Computed values

When a random alloy of BiSbS3 (Pnma) is calculated with HSE06 hybrid DFT, the gaps to the conduction edge at other points (zone-boundary point k = (0, 0, 0.5)) is 2.02 eV, the gaps to the conduction edge at other points (near k = (0, 0.26, 0)) is 2.11 eV and the gaps to the conduction edge at other points (near k = (0.33, 0, 0)) is 2.30 eV.
When a random alloy of SnS0.1Se0.9 (Pnma) is calculated with HSE06 hybrid DFT, the gaps to the conduction edge at other points (Γ) is 1.29 eV, the gaps to the conduction edge at other points (near k = (0, 0.49, 0.12)) is 1.36 eV and the gaps to the conduction edge at other points (near k = (0, 0, 0.16)) is 1.42 eV.
We ran HSE06 hybrid DFT on a random alloy of ZnTi0.875Ge0.125O3 (R-3) and found that its gaps to the conduction edge at other points (near k = (0.3, −0.13, 0.26)) is 4.99 eV, its gaps to the conduction edge at other points (near k = (0.13, 0.11, 0.35)) is 5.00 eV and its gaps to the conduction edge at other points (Γ) is 5.08 eV.
We ran HSE06 hybrid DFT on a random substitutional alloy of ZnSnAs$_{0.75}$P$_{1.25}$ (I$\bar{4}$2d) and found that its gaps to the conduction edge at other points (zone-boundary point k = (0.5, 0.5, 0)) is 1.66 eV.
We ran HSE06 hybrid DFT on a random substitutional alloy of PbZr$_{0.25}$Hf$_{0.75}$O$_{3}$ (Pbam) and found that its gaps to the conduction edge at other points (zone-boundary point k = (0.5, 0, 0)) is 4.06 eV.
When a random substitutional alloy of GaSb$_{0.756}$As$_{0.244}$ (F$\bar{4}$3m) is calculated with HSE06 hybrid DFT, the gaps to the conduction edge at other points (L) is 1.09 eV.
When a random substitutional alloy of Ge$_{0.875}$Zn$_{0.125}$Se (Pnma) is calculated with HSE06 hybrid DFT, the gaps to the conduction edge at other points (near k = (0, 0.31, 0.23)) is 1.84 eV.
When a random substitutional alloy of Al$_{0.369}$Ga$_{0.631}$P (F$\bar{4}$3m) is calculated with HSE06 hybrid DFT, the gaps to the conduction edge at other points (near k = (0.85, 0, 0)) is 2.33 eV.
We ran HSE06 hybrid DFT on a random substitutional alloy of In$_{0.622}$Al$_{0.378}$Sb (F$\bar{4}$3m) and found that its gaps to the conduction edge at other points (L) is 1.35 eV and its gaps to the conduction edge at other points (near k = (0.39, 0.39, 0.39)) is 1.42 eV.
We ran HSE06 hybrid DFT on a random substitutional alloy of GeS$_{0.75}$Se$_{0.25}$ (Pnma) and found that its gaps to the conduction edge at other points (near k = (0, 0.36, 0)) is 1.61 eV, its gaps to the conduction edge at other points (near k = (0, 0.48, 0.09)) is 1.67 eV and its gaps to the conduction edge at other points (near k = (0, 0.38, 0.22)) is 1.71 eV.
When a random substitutional alloy of La$_{0.75}$Y$_{0.25}$ScO$_{3}$ (Pnma) is calculated with HSE06 hybrid DFT, the gaps to the conduction edge at other points (near k = (0.05, 0.04, 0.25)) is 6.01 eV and the gaps to the conduction edge at other points (zone-boundary point k = (0.5, 0, 0.5)) is 6.29 eV.
We ran HSE06 hybrid DFT on a random alloy of LaLu0.125Sc0.875O3 (Pnma) and found that its gaps to the conduction edge at other points (near k = (0.05, 0.04, 0.25)) is 5.97 eV and its gaps to the conduction edge at other points (zone-boundary point k = (0.5, 0, 0.5)) is 6.26 eV.
We ran HSE06 hybrid DFT on a random substitutional alloy of Zn$_{0.75}$Mg$_{0.25}$GeP$_{2}$ (I$\bar{4}$2d) and found that its gaps to the conduction edge at other points (zone-boundary point k = (0.5, 0.5, 0)) is 2.11 eV.
When a random alloy of GeS0.625Se0.375 (Pnma) is calculated with HSE06 hybrid DFT, the gaps to the conduction edge at other points (near k = (0, 0.36, 0)) is 1.58 eV, the gaps to the conduction edge at other points (near k = (0, 0.48, 0.09)) is 1.63 eV and the gaps to the conduction edge at other points (near k = (0, 0.38, 0.22)) is 1.66 eV.
When a random alloy of Sc0.375Y0.625VO4 (I41/amd) is calculated with HSE06 hybrid DFT, the gaps to the conduction edge at other points (near k = (0, 0, 0.19)) is 4.49 eV.
When a random alloy of BaSn0.5Zr0.5(PO4)2 (C2/m) is calculated with HSE06 hybrid DFT, the gaps to the conduction edge at other points (zone-boundary point k = (0, 0, 0.5)) is 6.33 eV and the gaps to the conduction edge at other points (near k = (0.28, 0, −0.18)) is 6.39 eV.
We ran HSE06 hybrid DFT on a random substitutional alloy of ZnSn$_{0.125}$Ge$_{0.875}$P$_{2}$ (I$\bar{4}$2d) and found that its gaps to the conduction edge at other points (zone-boundary point k = (0.5, 0.5, 0)) is 1.99 eV and its gaps to the conduction edge at other points (near k = (0, 0, 0.66)) is 2.12 eV.
We ran HSE06 hybrid DFT on a random substitutional alloy of ZnGeAs$_{1.5}$P$_{0.5}$ (I$\bar{4}$2d) and found that its gaps to the conduction edge at other points (zone-boundary point k = (0.5, 0.5, 0)) is 1.46 eV and its gaps to the conduction edge at other points (near k = (0.14, 0, 1)) is 1.57 eV.
When a random substitutional alloy of AgGa$_{0.233}$Rh$_{0.767}$O$_{2}$ (R$\bar{3}$m) is calculated with HSE06 hybrid DFT, the gaps to the conduction edge at other points (near k = (0, 0.31, 0.95)) is 2.52 eV.
When a random alloy of Cd0.25Mg0.75SiAs2 (I-42d) is calculated with HSE06 hybrid DFT, the gaps to the conduction edge at other points (near k = (0.13, 0, 1)) is 2.07 eV.
We ran HSE06 hybrid DFT on a random substitutional alloy of Bi$_{2}$Te$_{2.267}$Se$_{0.733}$ (R$\bar{3}$m) and found that its gaps to the conduction edge at other points (zone-boundary point k = (0, 0, 1.5)) is 1.09 eV.
We ran HSE06 hybrid DFT on a random substitutional alloy of Sc$_{2}$Te$_{1.875}$Se$_{1.125}$ (Fddd) and found that its gaps to the conduction edge at other points (zone-boundary point k = (0, 1, 0)) is 0.80 eV.
We ran HSE06 hybrid DFT on a random substitutional alloy of GaSb$_{0.622}$As$_{0.378}$ (F$\bar{4}$3m) and found that its gaps to the conduction edge at other points (L) is 1.14 eV.
We ran HSE06 hybrid DFT on a random substitutional alloy of CuAl$_{0.625}$Ga$_{0.375}$Te$_{2}$ (I$\bar{4}$2d) and found that its gaps to the conduction edge at other points (zone-boundary point k = (0.5, 0.5, 0)) is 1.90 eV and its gaps to the conduction edge at other points (near k = (0.06, 0, 1)) is 2.01 eV.